LaAgCdSb₂ (P3m1, No. 156) (applied [112̄0]–[11̄00] shear of +4.5%) was studied in GGA-PBEsol, where its lowest optical phonon at the zone centre (negative if imaginary) equals 41.91 cm⁻¹. Within GGA-PBEsol, Nb₂Ni₃ (Immm, No. 71) (remark: without LO-TO splitting) is found to have a highest zone-center phonon frequency of 247 cm-1. FeIr₂Rh₂ (Cm, No. 8) was studied in DFT-LDA (remark: not the ground state), where its net magnetic moment equals 0.5 μB/atom. Within r²SCAN, Sc₂CuAgSn₂S₆ (Cm, No. 8) (-1% [100] uniaxial strain) is found to have a calculated smallest direct gap of 1.410 eV.